We ran r²SCAN+D4 on In$_2$Ga$_3$AlSb$_4$As$_2$ (space group Cm, No. 8) (remark: doubtful: it includes the strain energy of another functional's geometry) and found that its energy relative to the composition-weighted average of In$_2$Ga$_3$AlAs$_6$ and In$_2$Ga$_3$AlSb$_6$ in their Cm forms is 33.61 meV atom⁻¹.